Computed values

crystal, space group, method, remark, "E_mix (ref. Ba₃SiO₅ and Ba₃SiS₅, both P4̄3m) [meV atom⁻¹]"
Ba₃SiS₃O₂, No. 35, r2SCAN, doubtful: the cell and its end members may not have kept one structure, -23.04